dissociative electron ionisation of an isolated CrI$_2$ molecule giving neutral CrI, I⁺ and 2 outgoing electrons | PBE0-D3(BJ)//ωB97X-D3(BJ) (remark: not checked against measurements; includes a large, rough spin-orbit shift) | thermochemical threshold energy at 0 K: 12.80 eV
MgO (space group Fm-3m), interstitial F, charge -1, no free-carrier scattering, 1e20 defects/cm³ | HSE06 (partly with r²SCAN force constants) + T-matrix and Boltzmann transport (remark: the same calculation in r2SCAN missed its lab check on dopants that give free carriers; the defect's scattering is probably a little low) | mean phonon-defect scattering rate (2 THz): 1100 ns⁻¹ | mean phonon-defect scattering rate (3 THz): 500 ns⁻¹ | mean phonon-defect scattering rate (4 THz): 550 ns⁻¹ | mean phonon-defect scattering rate (6 THz): 290 ns⁻¹ | mean phonon-defect scattering rate (8 THz): 160 ns⁻¹ | mean phonon-defect scattering rate (12 THz): 210 ns⁻¹
c-silicon, Fe$_\text{i}$ center, charge +1, spin 3/2, about C3v symmetry, nucleus: Si with 4 Si at 2.35 to 2.39 Å and 1 Fe at 2.78 Å, 2.78 Å from the atom with the most spin, mean of 3 alike | HSE06 (remark: the isotropic part lacks core polarization) | isotropic ²⁹Si hyperfine coupling a: -4.22 MHz | axial ²⁹Si hyperfine coupling b (A∥ = a + 2b): 0.73 MHz
gas-phase dissociative attachment (e + TaF$_4$(NH$_2$) → NH$_2$⁻ + TaF$_4$) | B2GP-PLYP-D3(BJ)//ωB97X-D3(BJ) (remark: not checked against measurements) | thermochemical threshold energy at 0 K: 3.62 eV